## MnPo2 (P-3m1, no. 164)
r2SCAN with spin-orbit coupling, self-consistent results
self-consistent r2SCAN magnetocrystalline anisotropy constant K: 15.83 MJ/m³
self-consistent r2SCAN magnetic anisotropy energy per magnetic atom: 8.612 meV

## CrPoI (P21/m, no. 11)
r2SCAN with spin-orbit coupling, self-consistent results
self-consistent r2SCAN magnetocrystalline anisotropy constant K: 5.55 MJ/m³
self-consistent r2SCAN magnetic anisotropy energy per magnetic atom: 3.194 meV

## manganese chromium vanadium telluride MnCr2VTe6 (I41/amd, no. 141)
r2SCAN with spin-orbit coupling, self-consistent results
self-consistent r2SCAN magnetocrystalline anisotropy constant K: 0.10 MJ/m³
self-consistent r2SCAN magnetic anisotropy energy per magnetic atom: 0.045 meV

## chromium titanium telluride Cr3TiTe6 (P-31m, no. 162)
r2SCAN with spin-orbit coupling, self-consistent results
self-consistent r2SCAN magnetocrystalline anisotropy constant K: -3.78 MJ/m³
self-consistent r2SCAN magnetic anisotropy energy per magnetic atom: -1.508 meV

## ThFe2 (P63/mmc)
r2SCAN with spin-orbit coupling, self-consistent results
self-consistent r2SCAN magnetocrystalline anisotropy constant K: 10.62 MJ/m³
self-consistent r2SCAN magnetic anisotropy energy per magnetic atom: 1.758 meV

## L10 PtFe
r2SCAN with spin-orbit coupling, self-consistent results
self-consistent r2SCAN magnetocrystalline anisotropy constant K: 10.15 MJ/m³
self-consistent r2SCAN magnetic anisotropy energy per magnetic atom: 1.762 meV

## CaCu5-type Co5Y
r2SCAN with spin-orbit coupling, self-consistent results
self-consistent r2SCAN magnetocrystalline anisotropy constant K: 6.80 MJ/m³
self-consistent r2SCAN magnetic anisotropy energy per magnetic atom: 0.701 meV

## Y-Fe-Co compound YFe3Co2 (P6/mmm, no. 191)
r2SCAN with spin-orbit coupling, self-consistent results
self-consistent r2SCAN magnetocrystalline anisotropy constant K: -0.76 MJ/m³
self-consistent r2SCAN magnetic anisotropy energy per magnetic atom: -0.083 meV

## Fe18C5 (P312)
r2SCAN with spin-orbit coupling, self-consistent results
self-consistent r2SCAN magnetocrystalline anisotropy constant K: 1.64 MJ/m³
self-consistent r2SCAN magnetic anisotropy energy per magnetic atom: 0.137 meV

## Fe-Ni compound FeNi2 (Immm, no. 71)
r2SCAN with spin-orbit coupling, self-consistent results
self-consistent r2SCAN magnetocrystalline anisotropy constant K: 0.85 MJ/m³
self-consistent r2SCAN magnetic anisotropy energy per magnetic atom: 0.058 meV

## Fe-Os compound Fe4Os (I4/mmm, no. 139)
r2SCAN with spin-orbit coupling, self-consistent results
self-consistent r2SCAN magnetocrystalline anisotropy constant K: -8.92 MJ/m³
self-consistent r2SCAN magnetic anisotropy energy per magnetic atom: -0.851 meV

## Fe4Co4C (I4/mmm)
r2SCAN with spin-orbit coupling, self-consistent results
self-consistent r2SCAN magnetocrystalline anisotropy constant K: 0.14 MJ/m³
self-consistent r2SCAN magnetic anisotropy energy per magnetic atom: 0.011 meV

## cobalt boride Co2B (Pnma, no. 62)
r2SCAN with spin-orbit coupling, self-consistent results
self-consistent r2SCAN magnetocrystalline anisotropy constant K: 0.85 MJ/m³
self-consistent r2SCAN magnetic anisotropy energy per magnetic atom: 0.069 meV